DFT results

r²SCAN predicts that O3RbRu (space group P2_1/c) (using the KRuO3 cell parameters) (remark: doubtful) has a net spin moment of 0.20 μB/atom.
B1WC predicts that Cd2SSe3Te2Zn4 (space group Cm) has a calculated band gap of 1.69 eV.
PBEsol gives CaO3Sb (space group R-3) (strained +1.5% in shear between [11-20] and [0001]) an E_onset (α = 10 μm⁻¹) of 2.024 eV, an optical reflectivity at a wavelength of 589 nm of 30.88 %, an index of refraction n for 589 nm light of 3.324, an extinction coefficient k at 589 nm of 0.734, an index of refraction n for 193 nm light of 2.083 and an extinction coefficient k at 193 nm of 1.088.
WC predicts that AuClI2K4 (space group Imma) has a calculated band gap of 3.25 eV.
MACE-MPA-0 (machine-learned potential) gives RhIn2 (space group I4/mcm) a single-crystal elastic constant C44 of 39.08 GPa, a Voigt-Reuss-Hill Poisson ratio ν_VRH of 0.264, a polycrystalline P-wave velocity of 3.760 km s⁻¹, a v_t (polycrystal) of 2.128 km s⁻¹ and a Debye temperature Θ_D from the average sound velocity of 256.7 K.
r2SCAN+D3(BJ) predicts that Si4GeSn3 (space group P3m1) (+1.6% biaxial strain in the (0001) plane) has a V/N of 26.2 Å³ per atom.
HSE06 gives LaMnRuSi2 (space group F222) (remark: doubtful: it includes the strain energy of another functional's geometry) an energy difference ΔE with respect to the I-4m2 ordered configuration of 15.50 meV per atom.
RS-DDH gives Cl4H2Si2 (space group P2_1/c) (+1.5% uniaxial deformation along [001], cell otherwise fixed) a calculated band gap of 7.49 eV.
r²SCAN predicts that SrCu6F8 (space group R-3) (+2.25% biaxial strain in the (0001) plane, other dimensions held) has a mean NN distance of 2.015 Å, a shortest Cu–neighbor distance in the first coordination shell of 1.965 Å and a longest center-to-vertex distance in the Cu coordination polyhedron of 2.199 Å.
PBEsol predicts that CaZn (space group Cmcm) has a mean density of states in a window of roughly ±0.4 eV centred on E_F of 0.775 states/eV per atom.
r²SCAN predicts that N4Ti3Y (space group P6_3/mmc) has a mean density of states in a window of roughly ±0.4 eV centred on E_F of 0.369 states/eV per atom, a G_Hill of 173.6 GPa, a Young's modulus E in the Hill approximation of 424.2 GPa, a single-crystal elastic constant C11 of 471.2 GPa, a single-crystal elastic constant C12 of 130.1 GPa and a single-crystal elastic constant C13 of 147.3 GPa.
HSE06 gives MgSe5Te2Zn6 (space group R3m) (+1.6% isotropic strain within the (0001) plane) a calculated band gap of 1.33 eV.
PBEsol predicts that Ba3OP2Zn (space group P4/mmm) has a single-crystal elastic constant C44 of 0.26 GPa.
r2SCAN+rVV10 predicts that Bi2O6Pb (space group P-31m) (remark: doubtful: it includes the strain energy of another functional's geometry) has an E_form of -1.07 eV per atom.
BEEF-vdW gives ClCs2I3Mg (space group Immm) a V/N of 44.2 Å³ per atom.
WC predicts that FeO6Sr2Ta (space group Fm-3m) has a net spin moment of 0.49 μB/atom.
OFR2 gives CoPd2 (space group Cmcm) (parallel (FM) spin order) a calculated band gap of 0.00 eV.
PBEsol gives O12Sm6Ta (space group R-3) a net spin moment of 1.53 μB/atom.
r2SCAN+SOC gives GePb5Sn2 (space group Imm2) a V/N of 37.8 Å³ per atom.
SevenNet-0 (machine-learned potential) predicts that MgCrO3 (space group Cmcm) has a V/N of 14.4 Å³ per atom.
r²SCAN gives Co4Ir2MoTi (space group Amm2) a density of 12.81 g/cc, a mean NN distance of 2.523 Å, a cell length a of 4.181 Å, a unit-cell edge length b of 5.281 Å, a c-axis lattice parameter of 8.971 Å and an average nearest-neighbor distance at the 12-coordinate Ti site of 2.614 Å.
RPA@PBEsol predicts that AlFe2Si (space group Fm-3m) (remark: doubtful: it includes the strain energy of another functional's geometry) has an E_form of -0.32 eV per atom.
rev-vdW-DF2 predicts that As2CuO6 (space group P-1) ([010] axis strained uniaxially by -2.4%) has a V/N of 13.7 Å³ per atom.
r²SCAN gives Fe3Ni2Pd3Pt2 (space group Pm) a calculated band gap of 0.00 eV.